Calculated properties

Y8AsP3Sb4 [I4/mmm, No. 139] was studied in BEEF-vdW (remark: doubtful: it includes the strain energy of another functional's geometry), where its formation energy from the elements equals -1.28 eV atom⁻¹.

AgCu3Pt4Sb8 [P-3m1, No. 164] was studied in PBEsol, where its formation energy from the elements equals -0.25 eV atom⁻¹.

Ti2HfSiC4 [P3m1, No. 156] was studied in AM05 (remark: doubtful: it includes the strain energy of another functional's geometry), where its formation energy from the elements equals -0.14 eV atom⁻¹.

InAg2AsS4 [Aem2, No. 39] was studied in r2SCAN, where its formation energy from the elements equals -0.30 eV atom⁻¹.

Within RPA@PBEsol, Fe3N2 [I4/mmm, No. 139] (in the ferromagnetic phase) (remark: doubtful: it includes the strain energy of another functional's geometry) is found to have a formation energy from the elements of 0.12 eV atom⁻¹.

Within PBEsol, ZrVCN [R3m, No. 160] is found to have a formation energy from the elements of -1.09 eV atom⁻¹.

CoRu4Zr5 [P4/mmm, No. 123] was studied in r2SCAN (remark: doubtful: it includes the strain energy of another functional's geometry), where its formation energy from the elements equals -0.61 eV atom⁻¹.

Within r²SCAN+rVV10, AlPtCoTi [F-43m, No. 216] is found to have a formation energy from the elements of -0.90 eV atom⁻¹.

AlNiGe [F-43m, No. 216] was studied in rSCAN (remark: doubtful: it includes the strain energy of another functional's geometry), where its formation energy from the elements equals -0.42 eV atom⁻¹.

Pt5Ti2Al7 [Cmmm] was studied in PET-OMat-S (machine-learned potential), where its formation energy from the elements equals -0.84 eV atom⁻¹.

Ti2Hf3Se9Te [P3m1, No. 156] was studied in HSE06+D3(BJ) (remark: doubtful: it includes the strain energy of another functional's geometry), where its formation energy from the elements equals -1.37 eV atom⁻¹.

HgCd6S7 [R3m, No. 160] was studied in AM05 (remark: doubtful: it includes the strain energy of another functional's geometry), where its formation energy from the elements equals -0.54 eV atom⁻¹.

Within HSE06, PdFeHf2P2 [P-4m2, No. 115] is found to have a formation energy from the elements of -0.72 eV atom⁻¹.

GaAlO3 [C2/c, No. 15] was studied in PBEsol, where its formation energy from the elements equals -2.56 eV atom⁻¹.

CdClI [P21/m] was studied in rev-vdW-DF2, where its formation energy from the elements equals -1.03 eV atom⁻¹.

Within r2SCAN, TaNb5 [P-62m, No. 189] is found to have a formation energy from the elements of 0.31 eV atom⁻¹.